DFT (PBEsol) run on Ga3AlAs2Sb2 (Pmm2) finished: formation enthalpy = -0.20 eV/atom
hybrid DFT (HSE06) run on Ga4BAs3Sb2 (R3m) (remark: doubtful: it includes the strain energy of another functional's geometry) finished: formation enthalpy = -0.09 eV/atom
MACE-MPA-0 (machine-learned potential) run on AgCu5 intermetallic (Pmmm) finished: formation enthalpy = 0.06 eV/atom
r2SCAN+D3(BJ)-ATM run on tin cadmium zinc telluride (Sn2Cd2ZnTe5) (R3m) finished: formation enthalpy = -0.27 eV/atom
DFT-LDA run on MgMnCo2 intermetallic (P4/mmm) (remark: doubtful: it includes the strain energy of another functional's geometry) finished: formation enthalpy = 0.15 eV/atom
r2SCAN+SOC run on francium lutetium telluride (FrLuTe2) (P63/mmc) finished: formation enthalpy = -1.53 eV/atom
DFT (r2SCAN) run on magnesium indium aluminum selenide (MgInAlSe4) (I-4) finished: formation enthalpy = -1.05 eV/atom
DFT-LDA run on Pb2Si3Ge5 (R3m) (remark: doubtful: it includes the strain energy of another functional's geometry) finished: formation enthalpy = 0.22 eV/atom
hybrid DFT (HSE06) run on Cs2SCl4Br2 (I4/mmm) finished: formation enthalpy = -1.00 eV/atom
MS2 run on AlGa3TeSe2S (Pm) (remark: doubtful: it includes the strain energy of another functional's geometry) finished: formation enthalpy = -0.58 eV/atom
PET-MAD-S 1.6 (machine-learned potential) run on Zr3Ag2AuAl3 intermetallic (P-62m) finished: formation enthalpy = -0.37 eV/atom
DFT (PBEsol) run on scandium yttrium nitride (Sc5YN6) (P-3m1) finished: formation enthalpy = -2.04 eV/atom